Relaxed structures from a DFT study of a Si vacancy near the interface of SiO2 on Si0.75Ge0.25(001) strained to Si

They can include metastable forms and reference structures, such as a clean host or a free molecule. Learned potentials proposed many of the starting structures, and made any amorphous part.

A periodic cell (Ge20H6O69Si112), relaxed in r2SCAN:
207
Lattice="10.8886 0 0 0 10.8886 0 0.5327 0.1803 30.2467" pbc="T T T"
O 2.83 8.218 0.146
O 8.333 2.736 0.249
Si 4.425 4.132 0.645
Si 1.671 7.128 0.599
Si 3.953 9.34 0.619
Si 1.304 1.291 0.695
Si 9.171 9.127 0.749
Si 7.261 1.587 0.763
Si 9.454 3.795 0.845
Si 7.478 7.401 0.76
Si 2.824 5.432 1.841
Si 5.598 8.223 1.934
Si 2.846 0.06 1.966
Si 8.34 5.547 1.973
Si 0.119 8.23 1.977
Si 5.702 2.792 2.063
Si 8.306 10.872 2.092
Si 0.054 2.604 2.172
Si 4.232 1.424 3.323
Si 1.512 4.08 3.305
Si 4.217 6.795 3.252
Si 1.491 9.582 3.349
Si 7.017 4.177 3.402
Si 9.72 6.829 3.379
Si 6.868 9.571 3.402
Si 9.62 1.293 3.526
Si 2.891 2.782 4.704
Ge 5.546 5.472 4.744
Si 2.889 8.193 4.652
Si 8.316 8.213 4.709
Ge 5.527 0.044 4.785
Si 8.325 2.781 4.783
Ge 0.159 5.425 4.753
Ge 0.138 10.843 4.847
Ge 1.531 1.428 6.147
Ge 1.552 6.85 6.124
Ge 6.961 6.866 6.14
Si 4.173 9.524 6.135
Ge 6.942 1.435 6.175
Si 4.204 4.099 6.153
Si 9.678 4.084 6.178
Si 9.627 9.496 6.199
Si 2.885 5.468 7.541
Si 8.318 5.456 7.516
Si 5.566 8.224 7.524
Si 11.018 8.158 7.537
Si 2.852 10.896 7.518
Si 8.313 10.921 7.544
Si 0.144 2.76 7.56
Si 5.558 2.78 7.553
Si 4.178 1.403 8.862
Si 9.665 1.401 8.916
Si 1.522 4.11 8.908
Si 6.972 4.109 8.892
Si 4.234 6.848 8.898
Si 9.66 6.802 8.899
Si 1.496 9.529 8.875
Si 6.939 9.567 8.889
Si 8.314 8.196 10.224
Ge 5.532 10.945 10.248
Si 2.874 2.76 10.27
Si 8.333 2.787 10.287
Ge 11.003 5.422 10.322
Ge 5.607 5.471 10.288
Si 2.88 8.223 10.263
Ge 11.007 10.861 10.284
Ge 1.522 1.371 11.674
Ge 6.919 1.442 11.653
Si 4.225 4.101 11.657
Ge 1.547 6.849 11.692
Ge 6.992 6.88 11.702
Si 4.226 9.543 11.667
Si 9.6 9.514 11.661
Si 9.664 4.069 11.769
Si 8.143 10.8 12.973
Si 11.004 2.634 13.11
Si 5.583 2.833 13.087
Si 2.928 5.453 13.058
Si 8.388 5.548 13.122
Si 10.942 8.172 13.079
Si 5.616 8.283 13.069
Si 2.931 10.943 13.093
Si 1.686 9.326 14.226
Si 9.468 1.234 14.302
Si 1.59 4.007 14.332
Si 6.942 4.272 14.415
Si 4.274 6.905 14.377
Si 4.33 1.384 14.468
Si 7.08 9.378 14.544
Si 9.727 6.848 14.612
Si 8.25 2.773 15.602
Si 3.018 2.803 15.775
Ge 11.139 5.298 15.782
Si 2.821 8.127 15.843
Ge 5.657 10.85 15.849
Ge 5.793 5.802 15.892
Si 9.674 10.617 16.178
Si 8.958 8.339 16.307
O 11.167 0.146 16.744
O 2.151 1.983 16.928
Si 10.066 3.474 16.872
Si 4.228 4.436 17.002
Si 7.275 1.251 17.07
Si 4.05 9.619 17.133
Si 1.835 6.395 17.155
O 8.579 0.276 17.32
Si 0.614 1.644 17.335
Ge 7.103 7.259 17.528
O 3.05 5.403 17.605
O 9.999 8.194 17.68
H 3.109 10.53 17.839
H 9.672 3.831 18.249
O 5.004 3.757 18.252
O 6.844 1.905 18.502
O 1.193 6.876 18.564
Si 5.44 8.568 18.658
O 0.432 1.509 18.922
Si 10.593 7.388 18.946
Si 6.293 3.302 19.106
O 7.479 4.404 19.123
O 9.624 6.114 19.259
Si 8.007 5.925 19.398
O 6 9.863 19.524
O 4.802 7.535 19.779
O 10.8 8.284 20.27
Si 10.866 1.315 20.44
O 5.763 3.089 20.6
O 9.253 1.208 20.704
O 0.6 10.788 20.943
O 4.574 0.777 21.018
O 7.743 6.257 20.979
Si 5.611 10.429 20.999
O 0.531 2.603 21.208
O 3.173 2.945 21.267
Si 4.578 7.666 21.386
Si 10.789 9.405 21.418
Si 4.641 2.331 21.478
O 3.058 7.227 21.726
O 6.959 10.992 21.672
Si 8.543 0.274 21.837
O 1.559 4.959 21.76
O 4.908 9.203 21.804
O 9.23 9.698 21.772
Si 1.748 3.34 21.944
O 5.549 6.7 22.235
Si 7.031 6.093 22.422
Si 2.368 6.064 22.615
O 0.673 8.953 22.75
O 6.968 4.535 22.877
O 5.164 2.526 23.002
O 8.81 0.924 23.289
O 3.533 5.228 23.369
O 1.633 2.829 23.468
O 7.767 6.944 23.592
Si 6.194 3.47 23.828
O 1.44 6.709 23.768
Si 0.673 8.09 24.106
H 2.111 3.278 24.173
O 7.216 2.521 24.637
O 10.065 7.749 24.555
Si 8.131 1.193 24.721
O 5.366 4.316 24.936
Si 3.971 5.115 24.91
Si 8.613 7.213 24.945
O 7.234 10.786 25.149
O 1.403 8.883 25.297
O 4.125 6.582 25.545
O 2.78 4.244 25.595
O 9.34 1.468 25.758
O 8.746 5.805 25.751
O 7.949 8.344 25.912
O 5.439 8.871 25.981
Si 6.904 9.56 26.162
H 2.901 10.709 26.164
O 0.757 2.745 26.43
Si 4.531 7.693 26.647
Si 2.144 9.526 26.583
Si 10.155 2.269 26.892
Si 2.043 3.607 26.884
Si 8.962 5.209 27.239
O 3.178 8.405 27.19
O 9.333 3.627 27.255
O 3.115 2.646 27.614
O 5.271 4.202 27.669
O 1.045 9.975 27.693
O 6.955 10.209 27.656
O 1.647 4.835 27.847
O 5.356 6.888 27.803
O 10.174 6.05 27.945
O 5.393 1.484 27.962
O 10.346 1.222 28.121
O 7.583 5.42 28.051
Si 4.581 2.85 28.261
Si 6.003 5.498 28.342
Si 6.17 0.265 28.712
Si 0.579 5.572 28.803
Si 11.043 10.789 28.769
O 9.949 9.777 29.421
O 1.364 6.788 29.524
O 5.109 10.228 29.522
H 7.733 7.347 29.57
O 7.227 0.965 29.707
O 4.458 3.129 29.855
O 10.933 4.49 29.869
O 1.049 0.352 30.037
H 2.364 2.466 30.005
O 5.773 5.401 29.952

A periodic cell (Ge20H6O69Si112), relaxed in r2SCAN:
207
Lattice="10.8886 0 0 0 10.8886 0 0.5327 0.1803 30.2467" pbc="T T T"
O 2.819 8.208 0.129
O 8.331 2.719 0.235
Si 4.418 4.117 0.635
Si 1.66 7.117 0.577
Si 3.939 9.331 0.601
Si 1.283 1.298 0.699
Si 7.458 7.386 0.732
Si 9.148 9.111 0.721
Si 7.257 1.577 0.758
Si 9.442 3.79 0.823
Si 2.815 5.421 1.818
Si 2.828 0.046 1.945
Si 8.318 5.532 1.945
Si 0.099 8.213 1.945
Si 5.584 8.209 1.909
Si 5.691 2.773 2.049
Si 8.301 10.854 2.073
Si 0.049 2.621 2.163
Si 4.208 6.78 3.228
Si 4.217 1.403 3.299
Si 1.506 4.081 3.291
Si 9.703 6.81 3.344
Si 1.472 9.56 3.319
Si 7.005 4.158 3.382
Si 6.856 9.553 3.374
Si 9.619 1.279 3.497
Si 2.87 8.17 4.622
Si 2.877 2.761 4.676
Ge 0.139 5.413 4.726
Ge 5.532 5.451 4.719
Si 8.298 8.187 4.673
Si 8.312 2.753 4.754
Ge 0.124 10.818 4.82
Ge 5.508 10.906 4.753
Ge 1.524 1.396 6.114
Ge 6.926 1.4 6.14
Si 4.188 4.074 6.122
Si 9.666 4.058 6.142
Ge 1.532 6.83 6.093
Ge 6.951 6.843 6.11
Si 4.158 9.496 6.101
Si 9.605 9.467 6.161
Si 5.54 2.744 7.511
Si 11.017 2.722 7.515
Si 2.858 5.436 7.501
Si 8.305 5.424 7.48
Si 11 8.139 7.5
Si 5.544 8.191 7.488
Si 2.847 10.868 7.487
Si 8.28 10.872 7.511
Si 4.177 1.369 8.838
Si 6.946 4.073 8.843
Si 1.482 9.508 8.834
Si 9.639 1.359 8.855
Si 1.507 4.058 8.862
Si 4.202 6.819 8.85
Si 9.651 6.77 8.853
Si 6.903 9.525 8.871
Si 2.867 2.721 10.242
Si 8.3 2.731 10.224
Ge 5.556 5.418 10.222
Si 8.285 8.139 10.184
Si 2.855 8.189 10.215
Ge 10.995 10.852 10.228
Ge 11 5.379 10.258
Ge 5.502 10.9 10.254
Ge 1.512 1.346 11.645
Ge 6.895 1.419 11.643
Si 4.215 4.055 11.642
Ge 1.533 6.785 11.621
Ge 6.948 6.791 11.634
Si 9.611 9.463 11.57
Si 9.642 4.015 11.669
Si 4.137 9.544 11.66
Si 10.939 8.095 12.945
Si 8.229 10.8 12.904
Si 11.002 2.658 13.043
Si 2.929 5.436 13.028
Si 8.305 5.398 13.042
Si 5.569 8.216 12.96
Si 5.552 2.788 13.107
Si 2.794 10.855 13.118
Si 9.571 1.207 14.264
Si 1.513 4.079 14.316
Si 7.026 9.401 14.326
Si 4.214 1.362 14.432
Si 4.289 6.879 14.36
Si 9.536 6.871 14.353
Si 1.332 9.414 14.361
Si 6.955 4.141 14.505
Si 8.315 2.586 15.672
Si 2.781 8.125 15.669
Si 10.535 10.437 15.657
Si 3.02 2.935 15.804
Ge 10.982 5.443 15.755
Ge 5.624 10.804 15.811
Ge 5.876 5.866 15.89
O 0.451 0.382 16.819
Si 10.036 3.564 16.892
Si 4.213 4.608 17.024
Si 3.974 9.565 17.04
O 2.217 2.266 17.089
Si 1.764 6.543 17.073
Si 7.244 1.096 17.15
Si 8.917 9.327 17.193
Si 0.677 1.86 17.435
Ge 7.168 7.459 17.533
O 2.952 5.521 17.571
H 3.077 10.56 17.692
O 8.218 10.758 17.675
H 9.589 3.936 18.248
O 4.938 3.901 18.296
O 6.779 2.004 18.431
O 1.089 7.184 18.408
O 9.882 8.834 18.437
Si 5.357 8.589 18.624
O 0.458 1.654 19.007
Si 6.264 3.404 19.072
O 7.438 4.535 19.073
O 9.632 6.285 19.223
Si 10.617 7.583 19.178
Si 8.011 6.046 19.372
O 5.855 9.918 19.472
O 4.753 7.54 19.745
Si 10.901 1.302 20.495
O 5.787 3.13 20.578
O 9.285 1.165 20.714
O 11.045 8.092 20.651
O 0.652 10.749 20.906
O 7.77 6.327 20.968
Si 5.584 10.428 20.988
O 4.606 0.814 21.074
O 3.195 2.976 21.257
O 0.547 2.532 21.366
Si 4.549 7.662 21.356
Si 4.672 2.381 21.476
Si 10.902 9.415 21.571
O 6.997 10.881 21.608
O 3.034 7.215 21.699
Si 8.564 0.221 21.831
O 1.543 4.928 21.813
O 4.875 9.198 21.782
O 9.314 9.673 21.811
Si 1.789 3.317 22.006
O 5.537 6.692 22.18
Si 7.034 6.134 22.399
Si 2.347 6.075 22.619
O 7.011 4.575 22.856
O 5.195 2.594 22.997
O 0.755 9.174 22.979
O 8.766 0.911 23.272
O 3.528 5.276 23.389
O 1.777 2.798 23.528
O 7.721 6.996 23.589
O 1.415 6.755 23.74
Si 6.231 3.527 23.823
H 2.26 3.267 24.214
Si 0.677 8.116 24.192
O 10.041 7.754 24.506
O 7.24 2.564 24.633
Si 8.121 1.21 24.712
O 5.406 4.392 24.92
Si 3.987 5.153 24.922
Si 8.593 7.237 24.931
O 7.206 10.823 25.159
O 1.36 8.739 25.498
O 2.823 4.247 25.606
O 4.102 6.612 25.579
O 9.356 1.462 25.726
O 8.717 5.825 25.732
O 7.965 8.379 25.904
O 5.45 8.875 25.982
H 2.88 10.661 26.129
Si 6.906 9.58 26.161
O 0.773 2.74 26.407
Si 4.558 7.705 26.68
Si 2.165 9.501 26.67
Si 10.168 2.265 26.861
Si 2.057 3.598 26.874
O 9.346 3.627 27.205
Si 8.966 5.206 27.208
O 3.242 8.431 27.285
O 3.12 2.627 27.601
O 5.275 4.193 27.661
O 6.963 10.207 27.661
O 1.653 4.82 27.839
O 5.403 6.879 27.802
O 1.113 10.01 27.792
O 5.397 1.478 27.949
O 10.185 6.047 27.9
O 7.602 5.385 28.05
O 10.347 1.222 28.096
Si 4.582 2.84 28.251
Si 6.023 5.477 28.339
Si 6.165 0.259 28.708
Si 0.576 5.564 28.778
Si 11.018 10.803 28.796
O 9.913 9.768 29.39
O 1.358 6.781 29.499
H 7.716 7.334 29.542
O 5.097 10.223 29.506
O 7.218 0.957 29.705
O 4.445 3.118 29.843
O 10.911 4.487 29.839
O 5.784 5.377 29.947
H 2.345 2.42 29.956
O 0.933 0.374 30.117

A periodic cell (Ge20H6O69Si112), relaxed in r2SCAN:
207
Lattice="10.8886 0 0 0 10.8886 0 0.5327 0.1803 30.2467" pbc="T T T"
O 2.824 8.203 0.164
O 8.333 2.72 0.252
Si 4.401 4.129 0.62
Si 1.667 7.107 0.606
Si 3.944 9.323 0.647
Si 1.288 1.277 0.706
Si 9.149 9.111 0.75
Si 7.251 1.576 0.758
Si 7.458 7.384 0.765
Si 9.447 3.784 0.854
Si 2.821 5.422 1.854
Si 2.832 0.049 1.98
Si 5.683 2.786 2.044
Si 8.326 5.534 1.979
Si 0.102 8.213 1.972
Si 5.59 8.208 1.957
Si 8.293 10.86 2.094
Si 0.051 2.601 2.184
Si 4.223 1.42 3.328
Si 1.507 4.074 3.322
Si 4.211 6.782 3.272
Si 6.999 4.161 3.403
Si 9.707 6.82 3.384
Si 1.474 9.565 3.354
Si 6.863 9.561 3.416
Si 9.613 1.283 3.529
Si 2.886 2.774 4.721
Si 2.878 8.185 4.664
Si 8.31 8.203 4.724
Ge 5.52 0.038 4.791
Si 8.315 2.769 4.787
Ge 0.149 5.423 4.763
Ge 5.542 5.459 4.759
Ge 0.129 10.832 4.854
Ge 1.541 6.847 6.138
Si 4.168 9.517 6.145
Ge 1.527 1.41 6.161
Ge 6.938 1.422 6.187
Si 4.198 4.092 6.174
Si 9.669 4.077 6.184
Ge 6.955 6.856 6.157
Si 9.62 9.491 6.213
Si 8.315 5.447 7.535
Si 5.555 8.214 7.54
Si 2.861 10.89 7.539
Si 0.137 2.751 7.566
Si 5.559 2.769 7.566
Si 2.873 5.465 7.555
Si 0.134 8.17 7.553
Si 8.302 10.907 7.566
Si 4.19 1.4 8.891
Si 9.653 1.401 8.929
Si 1.52 4.09 8.917
Si 6.961 4.097 8.913
Si 4.211 6.85 8.919
Si 9.664 6.808 8.9
Si 1.51 9.533 8.905
Si 6.921 9.558 8.915
Si 8.307 8.184 10.233
Si 2.893 2.763 10.301
Si 8.317 2.774 10.32
Ge 5.566 5.444 10.291
Ge 11.015 5.426 10.306
Si 2.879 8.222 10.312
Ge 5.526 10.934 10.3
Ge 11.034 10.903 10.291
Si 9.639 9.517 11.617
Ge 1.551 1.401 11.722
Ge 6.887 1.452 11.724
Si 4.227 4.086 11.731
Ge 1.54 6.805 11.706
Ge 6.965 6.836 11.678
Si 4.191 9.59 11.742
Si 9.667 4.095 11.751
Si 10.934 8.134 13.006
Si 5.619 8.246 13.043
Si 8.237 10.824 12.961
Si 11.055 2.75 13.107
Si 2.936 5.461 13.127
Si 8.314 5.486 13.121
Si 5.557 2.817 13.215
Si 2.869 10.932 13.194
Si 9.559 1.32 14.25
Si 4.32 6.9 14.427
Si 1.419 9.432 14.351
Si 7.16 9.354 14.418
Si 1.547 4.117 14.484
Si 9.46 7.034 14.46
Si 4.256 1.403 14.62
Si 6.947 4.226 14.569
Si 10.859 10.786 15.569
Si 8.37 2.714 15.712
Si 2.85 8.204 15.721
Ge 10.985 5.583 15.824
Ge 5.767 10.784 15.897
Ge 5.867 5.902 15.982
Si 3.079 3.009 16.067
O 1.042 1.02 16.17
Si 10.044 3.729 17.017
Si 1.776 6.677 17.132
Si 4.088 9.583 17.121
Si 7.296 1.254 17.179
Si 4.226 4.741 17.169
Si 0.776 2.07 17.367
O 2.302 2.584 17.546
Ge 7.288 7.472 17.45
O 2.946 5.663 17.67
Si 9.875 10.456 17.714
H 3.198 10.601 17.761
O 8.425 0.24 17.868
O 6.686 2.163 18.38
H 9.612 3.999 18.402
O 1.068 7.369 18.431
O 4.945 4.153 18.509
O 10.944 0.925 18.561
Si 5.476 8.488 18.636
O 10.036 9.175 18.671
Si 6.292 3.536 19.149
O 7.533 4.579 19.192
O 9.589 6.533 19.302
Si 10.641 7.752 19.273
Si 7.954 6.172 19.427
O 5.98 9.831 19.498
O 4.743 7.532 19.776
Si 10.896 1.18 20.261
O 0.783 2.572 20.449
O 5.886 3.113 20.644
O 9.349 1.197 20.732
O 11.12 8.146 20.771
O 0.734 10.788 20.925
O 4.674 0.779 21.028
Si 5.656 10.384 20.98
O 7.765 6.369 21.064
O 3.278 2.96 21.179
Si 4.548 7.658 21.374
Si 4.736 2.338 21.459
Si 1.755 3.329 21.545
O 1.574 4.953 21.479
O 7.058 10.879 21.61
O 3.01 7.268 21.705
Si 10.99 9.473 21.676
O 4.937 9.182 21.811
Si 8.601 0.28 21.882
O 9.414 9.772 21.918
O 5.468 6.634 22.216
Si 2.268 6.052 22.465
Si 6.98 6.116 22.452
O 6.976 4.549 22.902
O 5.176 2.528 23.007
O 1.266 2.718 22.961
O 0.838 9.232 23.083
O 8.726 1.042 23.289
O 3.368 5.208 23.3
O 1.228 6.665 23.538
O 7.596 6.974 23.685
H 1.629 3.053 23.786
Si 6.162 3.508 23.846
Si 0.626 8.031 24.159
O 9.953 7.785 24.388
Si 8.06 1.233 24.748
O 7.146 2.568 24.72
Si 3.845 5.132 24.834
O 5.269 4.382 24.874
Si 8.559 7.238 24.951
O 7.19 10.796 25.133
O 2.685 4.235 25.523
O 3.989 6.604 25.485
O 1.3 8.452 25.551
O 9.285 1.46 25.776
O 8.777 5.84 25.758
O 7.974 8.382 25.949
O 5.444 8.823 25.916
H 2.705 10.526 25.936
Si 6.878 9.561 26.15
O 0.736 2.694 26.362
Si 4.522 7.663 26.596
Si 2.088 9.384 26.619
Si 2.007 3.583 26.829
Si 10.142 2.252 26.886
O 9.363 3.635 27.243
Si 8.974 5.215 27.239
O 3.248 8.422 27.255
O 3.098 2.639 27.553
O 5.292 4.144 27.634
O 6.902 10.202 27.644
O 5.367 6.819 27.701
O 1.064 9.951 27.741
O 1.595 4.788 27.813
O 5.337 1.448 27.975
O 7.587 5.388 28.039
O 10.167 6.057 27.971
O 10.357 1.204 28.11
Si 4.547 2.831 28.24
Si 6.002 5.452 28.301
Si 6.143 0.251 28.723
Si 0.577 5.55 28.805
Si 11.029 10.772 28.788
O 9.919 9.764 29.417
O 1.398 6.75 29.512
H 7.701 7.329 29.578
O 5.112 10.208 29.556
O 7.219 0.968 29.687
O 4.399 3.143 29.826
O 10.931 4.477 29.879
O 5.74 5.39 29.908
H 2.338 2.424 29.982
O 1.002 0.336 30.075

A periodic cell (Ge20H6O69Si112, charge +1, net moment 1 μB), relaxed in r2SCAN:
207
Lattice="10.8886 0 0 0 10.8886 0 0.5327 0.1803 30.2467" pbc="T T T"
O 2.829 8.216 0.146
O 8.334 2.735 0.247
Si 4.421 4.13 0.639
Si 1.669 7.126 0.591
Si 3.952 9.339 0.611
Si 1.301 1.287 0.69
Si 9.166 9.123 0.741
Si 7.262 1.586 0.755
Si 9.456 3.793 0.836
Si 7.474 7.396 0.751
Si 2.822 5.43 1.835
Si 5.597 8.22 1.927
Si 2.845 0.058 1.961
Si 8.339 5.545 1.964
Si 0.116 8.228 1.969
Si 5.701 2.789 2.056
Si 8.306 10.869 2.085
Si 0.056 2.604 2.167
Si 4.215 6.793 3.244
Si 4.231 1.422 3.315
Si 1.51 4.08 3.298
Si 1.489 9.579 3.34
Si 7.016 4.174 3.393
Si 9.718 6.827 3.369
Si 6.865 9.569 3.393
Si 9.619 1.291 3.517
Si 2.886 8.189 4.645
Si 2.889 2.779 4.695
Ge 0.155 5.422 4.745
Ge 5.545 5.469 4.734
Si 8.312 8.211 4.699
Ge 5.523 0.041 4.776
Si 8.323 2.779 4.775
Ge 0.136 10.84 4.838
Ge 1.529 1.424 6.136
Si 4.202 4.096 6.142
Ge 1.548 6.845 6.116
Ge 6.959 6.863 6.128
Si 4.17 9.521 6.125
Ge 6.939 1.431 6.164
Si 9.677 4.081 6.169
Si 9.624 9.493 6.189
Si 5.554 2.776 7.543
Si 2.882 5.462 7.532
Si 8.316 5.454 7.506
Si 5.562 8.219 7.514
Si 11.012 8.153 7.527
Si 2.848 10.892 7.509
Si 8.309 10.918 7.535
Si 0.144 2.757 7.552
Si 4.172 1.402 8.852
Si 9.662 1.399 8.904
Si 1.522 4.104 8.901
Si 6.966 4.109 8.877
Si 4.229 6.842 8.886
Si 9.658 6.796 8.891
Si 1.487 9.526 8.861
Si 6.937 9.561 8.874
Si 2.863 8.211 10.246
Si 8.307 8.191 10.214
Ge 5.527 10.935 10.236
Si 2.871 2.754 10.27
Si 8.335 2.793 10.271
Ge 11.002 5.418 10.316
Ge 5.599 5.463 10.279
Ge 11.005 10.86 10.275
Ge 6.898 1.462 11.621
Si 4.199 9.545 11.638
Si 9.609 9.497 11.645
Ge 1.517 1.364 11.671
Si 4.222 4.096 11.654
Ge 1.545 6.84 11.689
Ge 6.995 6.865 11.688
Si 9.663 4.065 11.763
Si 8.172 10.837 12.928
Si 5.558 8.233 13.026
Si 11.002 2.63 13.11
Si 5.583 2.833 13.09
Si 2.922 5.445 13.062
Si 8.381 5.535 13.12
Si 10.946 8.167 13.083
Si 2.917 10.925 13.091
Si 1.663 9.333 14.247
Si 9.453 1.248 14.31
Si 1.579 4.005 14.335
Si 4.307 1.387 14.445
Si 6.938 4.271 14.423
Si 4.253 6.891 14.402
Si 6.893 9.547 14.399
Si 9.728 6.834 14.607
Si 8.243 2.78 15.62
Si 3.005 2.797 15.78
Ge 11.139 5.287 15.81
Ge 5.798 5.801 15.901
Si 2.802 8.121 15.855
Ge 5.604 10.893 15.916
Si 9.632 10.621 16.176
Si 9.042 8.283 16.403
O 11.134 0.126 16.727
O 2.139 1.949 16.909
Si 10.065 3.46 16.894
Si 4.238 4.419 17.006
Si 7.273 1.269 17.1
Si 1.845 6.383 17.186
Si 4.019 9.6 17.163
O 8.554 0.264 17.33
Si 0.605 1.615 17.337
Ge 7.102 7.276 17.539
O 3.063 5.387 17.605
O 10.116 8.167 17.686
H 3.084 10.516 17.869
O 5.014 3.732 18.245
H 9.673 3.812 18.273
O 6.863 1.912 18.535
O 1.235 6.83 18.62
Si 5.441 8.581 18.681
O 0.433 1.462 18.917
Si 10.646 7.366 18.998
Si 6.3 3.314 19.124
O 7.478 4.426 19.104
O 9.632 6.123 19.267
Si 8.016 5.934 19.411
O 5.997 9.887 19.519
O 4.826 7.537 19.794
O 10.829 8.292 20.292
Si 10.88 1.315 20.449
O 5.771 3.125 20.615
O 9.267 1.213 20.71
O 4.589 0.805 21.012
O 7.735 6.27 20.977
Si 5.616 10.452 21.004
O 0.618 10.798 20.97
O 0.549 2.628 21.167
O 3.184 2.968 21.267
Si 4.588 7.681 21.405
Si 10.806 9.416 21.447
Si 4.648 2.355 21.491
O 3.068 7.24 21.731
O 6.972 11 21.666
Si 8.555 0.28 21.846
O 1.566 4.98 21.753
O 4.908 9.225 21.799
O 9.241 9.703 21.772
Si 1.753 3.361 21.935
O 5.563 6.726 22.256
Si 7.041 6.106 22.438
Si 2.379 6.074 22.622
O 0.682 8.96 22.776
O 6.975 4.548 22.882
O 5.173 2.538 23.011
O 8.817 0.928 23.295
O 3.544 5.232 23.367
O 1.617 2.84 23.451
O 7.799 6.955 23.588
Si 6.205 3.481 23.84
O 1.454 6.714 23.777
Si 0.689 8.092 24.131
H 2.088 3.278 24.167
O 7.227 2.53 24.641
O 10.085 7.748 24.583
Si 8.133 1.194 24.729
O 5.374 4.328 24.942
Si 3.972 5.116 24.914
Si 8.626 7.216 24.957
O 7.229 10.789 25.144
O 1.426 8.887 25.313
O 2.781 4.234 25.584
O 4.114 6.581 25.554
O 9.341 1.458 25.768
O 8.739 5.804 25.756
O 7.955 8.35 25.912
O 5.442 8.865 25.973
Si 6.904 9.561 26.158
H 2.916 10.719 26.187
O 0.758 2.74 26.424
Si 2.161 9.533 26.601
Si 4.535 7.693 26.651
Si 10.158 2.266 26.895
Si 2.043 3.604 26.877
Si 8.961 5.204 27.241
O 3.192 8.411 27.209
O 9.337 3.624 27.257
O 3.113 2.644 27.613
O 5.267 4.203 27.671
O 1.055 9.976 27.707
O 6.953 10.209 27.652
O 1.646 4.835 27.836
O 5.366 6.887 27.802
O 10.171 6.05 27.946
O 5.392 1.486 27.96
O 10.354 1.224 28.129
O 7.586 5.409 28.06
Si 4.577 2.85 28.259
Si 6.005 5.496 28.342
Si 6.168 0.265 28.706
Si 0.581 5.571 28.795
Si 11.042 10.787 28.773
O 9.941 9.773 29.415
O 1.366 6.785 29.518
O 5.108 10.229 29.52
H 7.728 7.342 29.564
O 7.226 0.962 29.704
O 4.451 3.126 29.855
O 10.94 4.489 29.867
H 2.357 2.453 29.99
O 5.77 5.401 29.954
O 1.032 0.341 30.057
